{"compound": "NTi", "system": "+0.5% uniaxial deformation along [001]", "method": "DFT (LDA)", "density of electronic states g(E) within roughly 0.2 eV on either side of the Fermi level [states/eV per atom]": 0.399, "average vF [10⁵ m/s]": 7.337, "strain energy [meV per atom]": 0.466, "σ (uniaxial, tension positive) [GPa]": 2.944}
{"compound": "4H-Ag", "system": "under biaxial strain of -1.2% in the (0001) plane", "method": "vdW-DF-cx", "density of electronic states g(E) within roughly 0.2 eV on either side of the Fermi level [states/eV per atom]": 0.267, "average vF [10⁵ m/s]": 13.99, "mean in-plane stress σ∥ (positive = tensile) [GPa]": -2.763}
{"compound": "N₄TaTi₃", "space_group": "P-3m1, #164", "method": "RPBE", "density of electronic states g(E) within roughly 0.2 eV on either side of the Fermi level [states/eV per atom]": 0.606}
{"compound": "PbSi2", "space_group": "I4/mmm", "method": "DFT-r2SCAN", "density of electronic states g(E) within roughly 0.2 eV on either side of the Fermi level [states/eV per atom]": 0.430}